DFT results

* Gd2Mo2O7 [I41/a]: derived from displacements and Berry phases for the dielectric response (r2SCAN+U) average frequency of the IR-active modes 106 cm-1
* ZrV3O9 [C2/c]: derived from displacements and Berry phases for the dielectric response (r2SCAN+U) average frequency of the IR-active modes 160 cm-1
* KBaGdMo3O12 [C2]: derived from displacements and Berry phases for the dielectric response (r2SCAN+U) average frequency of the IR-active modes 128 cm-1
* Li8CoO6 [P63cm]: derived from displacements and Berry phases for the dielectric response (r2SCAN+U) average frequency of the IR-active modes 392 cm-1
* Y2MnFeO6 [P21/c]: derived from displacements and Berry phases for the dielectric response (r2SCAN+U) average frequency of the IR-active modes 225 cm-1